DFT results

At the PBEsol level, Cs2RuF2I3Br (Fmm2) (remark: doubtful: the cell and its end members may not have kept one structure) shows a Cs2RuF2Br4–Cs2RuF2I4 mixing energy (I4/mmm endmembers as reference) of 4.288 meV atom⁻¹.

According to r2SCAN0, Cs2RuF2I2Br2 (Fmmm) (remark: doubtful: it includes the strain energy of another functional's geometry) has a Cs2RuF2Br4–Cs2RuF2I4 mixing energy (I4/mmm endmembers as reference) of 1.636 meV atom⁻¹.